r2SCAN gives Sc$_{6}$PtAl$_{2}$ (P$\bar{6}$2m) a formation enthalpy of -0.56 eV/atom.

M06-HF predicts that CdHg$_{2}$Zn$_{2}$Te$_{5}$ (R3m) has a calculated band-gap energy of 5.69 eV.

PBEsol gives NiAuSn$_{2}$ (P2$_{1}$/m) an average Au-site bond length (9 nearest neighbors) of 2.892 Å.

PBEsol predicts that PbHfO3 (Ima2) (+3% shear strain between [001] and [010]) has a hole eff. mass (directional harmonic avg.) of 1.347 m₀, an E$_{strain}$ of 1.975 meV per atom and a tangential stress of 1.405 GPa.

r2SCAN+rVV10 predicts that Co$_{3}$CuAl$_{4}$ (P3m1) (on the lattice of Co3CuIn4) has a calculated band-gap energy of 0.00 eV.

MS-PBEl predicts that Al$_{5}$PAs$_{3}$Sb (Imm2) has a volume per atom of 24.0 Å3/atom.

LDA predicts that ZnFe3S4 (P-43m) (remark: not the ground state; doubtful) has a formation enthalpy of -0.35 eV/atom.

CHGNet 0.3.0+D3(BJ) (machine-learned potential) predicts that HgGaCl$_{4}$ (P$\bar{1}$) (-2.4% uniaxial strain along [100]) has a volume per atom of 26.9 Å3/atom.